Calculated properties

When the (11-20) face of ZrAuGa (space group No. 186) (6.5 Å film) is calculated with DFT (PBEsol), the electronic DOS in a window of about ±0.2 eV centered on the Fermi energy is 0.917 states/eV per atom.

We ran r2SCAN+SOC on the (100) face of BaZn$_{2}$Al$_{5}$ (space group No. 71) (10.6 Å film) and found that its electronic DOS in a window of about ±0.2 eV centered on the Fermi energy is 0.346 states/eV per atom.

We ran DFT (r2SCAN) on Cu$_{5}$Al$_{2}$ (space group No. 166) and found that its electronic DOS in a window of about ±0.2 eV centered on the Fermi energy is 0.265 states/eV per atom.

We ran hybrid DFT (HSE06) on the (100) surface of Cu7Al3 (space group C2/m) (6.4 Å film) (remark: doubtful) and found that its electronic DOS in a window of about ±0.2 eV centered on the Fermi energy is 0.327 states/eV per atom.

When TiAuZn$_{2}$ (space group No. 216) is calculated with r2SCAN+SOC, the electronic DOS in a window of about ±0.2 eV centered on the Fermi energy is 0.454 states/eV per atom and the mean carrier speed at the Fermi energy is 4.305 10⁵ m/s.

When Sc$_{4}$Rh$_{3}$Cu (space group No. 123) is calculated with hybrid DFT (HSE06), the electronic DOS in a window of about ±0.2 eV centered on the Fermi energy is 0.365 states/eV per atom.

When the (10-10) face of MgLaCu$_{2}$ (space group No. 194) (7.9 Å film) is calculated with DFT (PBEsol) (remark: doubtful), the electronic DOS in a window of about ±0.2 eV centered on the Fermi energy is 0.723 states/eV per atom.

When SrCa$_{2}$Mg$_{2}$Ga$_{2}$ (space group No. 166) is calculated with DFT (r2SCAN), the electronic DOS in a window of about ±0.2 eV centered on the Fermi energy is 0.353 states/eV per atom.

When the (001) face of Zr$_{2}$O (space group No. 136) (4.9 Å film) is calculated with DFT (LDA), the electronic DOS in a window of about ±0.2 eV centered on the Fermi energy is 0.758 states/eV per atom.

We ran r2SCAN+SOC on the (001) face of Pt$_{3}$Cu$_{4}$ (space group No. 139) (12.1 Å film) and found that its electronic DOS in a window of about ±0.2 eV centered on the Fermi energy is 0.642 states/eV per atom.

When the (110) face of CuAl$_{5}$ (space group No. 47) (4.5 Å film) is calculated with DFT (LDA) (remark: doubtful), the electronic DOS in a window of about ±0.2 eV centered on the Fermi energy is 0.431 states/eV per atom.

When a film with its surfaces parallel to the (10-10) planes of La$_{2}$Pd$_{6}$Al (about 10 Å thick (on the ordered crystal's own axes), with Ce for the outermost La) is calculated with DFT (PBEsol) (remark: doubtful), the electronic DOS in a window of about ±0.2 eV centered on the Fermi energy is 1.405 states/eV per atom.

When the (10-10) face of InBiO$_{2}$ (space group No. 194) (14.5 Å film) is calculated with HISS, the electronic DOS in a window of about ±0.2 eV centered on the Fermi energy is 0.118 states/eV per atom.

When a film with its surfaces parallel to the (110) planes of ScIrGa$_{2}$ (about 8 Å thick (on the ordered crystal's own axes), with Hf for the outermost Sc) is calculated with DFT (LDA), the electronic DOS in a window of about ±0.2 eV centered on the Fermi energy is 0.500 states/eV per atom.

When the (11-20) face of ZrAuIn (space group No. 186) (11.4 Å film) is calculated with DFT (PBEsol), the electronic DOS in a window of about ±0.2 eV centered on the Fermi energy is 0.881 states/eV per atom.

When a film with its surfaces parallel to the (11-20) planes of Ca$_{2}$N (about 7 Å thick, with Ba for the outermost Ca) is calculated with rev-vdW-DF2, the electronic DOS in a window of about ±0.2 eV centered on the Fermi energy is 0.436 states/eV per atom.